DFT results

At the r2SCAN+rVV10 level, CsGaS2-mC16 [C2/c] shows an upper limit of the phonon spectrum of 397 cm⁻¹, an average phonon frequency ⟨ω⟩ of 173 cm⁻¹, a θ_D (from mean phonon frequency) of 332 K, a maximum phonon gap of 61 cm⁻¹, a vibrational energy at 0 K of 32.2 meV per atom and a specific heat at constant volume at 298 K of 0.345 J/(g K).
According to r2SCAN+rVV10 and r2SCAN, Ag3CuIn4Te8 [P-4] has a stiffness matrix element C16 of 0.1 GPa.
At the HSE06 + SOC level, conduction electrons in trigonal Cu₂Mg₂Sb₄Sr₃ [P3̄m1, No. 164] shows a S (300 K, doping 1e+18 cm⁻³) of -510 μV K⁻¹, a S (300 K, doping 1e+19 cm⁻³) of -314 μV K⁻¹, a S (300 K, doping 1e+20 cm⁻³) of -136 μV K⁻¹ and a S (300 K, doping 1e+21 cm⁻³) of -52 μV K⁻¹.
At the DFT-r2SCAN level, tetragonal BCNiY [P4/nmm, No. 129] shows a superconducting Tc (mu* = 0.10) of 0.00 K and a superconducting Tc (mu* = 0.16) of 0.00 K.
According to HSE06 + SOC, conduction electrons in orthorhombic PZn [Pbca, No. 61] has a S (600 K, doping 1e+18 cm⁻³) of -621 μV K⁻¹, a S (600 K, doping 1e+19 cm⁻³) of -423 μV K⁻¹, a S (600 K, doping 1e+20 cm⁻³) of -231 μV K⁻¹ and a S (600 K, doping 1e+21 cm⁻³) of -79 μV K⁻¹.
At the r2SCAN+U level, tetragonal CrGaO₆Sn [P4₂nm, No. 102] (evaluated at temperature T = 600 K) shows a κ_ph ∥ a of 3.3 W/(m K), a lattice thermal conductivity along [010] of 3.3 W/(m K) and a c-axis phonon thermal conductivity k_ph of 3.4 W/(m K).
According to r2SCAN + SOC, conduction electrons in trigonal F₆Li₂Si [P321, No. 150] has a S (300 K, doping 1e+18 cm⁻³) of -440 μV K⁻¹, a S (300 K, doping 1e+19 cm⁻³) of -247 μV K⁻¹ and a S (300 K, doping 1e+20 cm⁻³) of -88 μV K⁻¹.
According to DFT-r2SCAN, orthorhombic Ag₂O₃ [Fdd2, No. 43] (remark: signs depend on the cell's orientation) has a r33^ion of 1.29 pm/V, a r51^ion of 0.79 pm/V, a r42^ion of 0.18 pm/V, a r23^ion of 0.35 pm/V and a r13^ion of 0.55 pm/V.
At the DFT-r2SCAN level, hexagonal H₇Mg₃Re [P6₃/mmc, No. 194] shows a calculated min. direct gap of 3.03 eV and a calculated band gap including spin-orbit coupling of 2.91 eV.
At the r2SCAN+U level, inverse spinel Al₂NiO₄ [P4₁22, No. 91] (evaluated at temperature T = 300 K) shows a κ_ph ∥ a of 36 W/(m K), a lattice thermal conductivity along [010] of 36 W/(m K) and a c-axis phonon thermal conductivity k_ph of 38 W/(m K).
At the r2SCAN+U level, Ba3MnSb2O9 [C2/c] shows a convex hull distance ΔE_hull of 0.0 meV per atom, a theoretical density of 6.40 g/cc and an energy of formation including the spin-orbit interaction of -2.475 eV per atom.
According to r2SCAN + SOC, holes in Ba5Nb2O9(O2) [C2/c] has a S (600 K, doping 1e+18 cm⁻³) of 706 μV K⁻¹, a S (600 K, doping 1e+19 cm⁻³) of 507 μV K⁻¹, a S (600 K, doping 1e+20 cm⁻³) of 308 μV K⁻¹ and a S (600 K, doping 1e+21 cm⁻³) of 105 μV K⁻¹.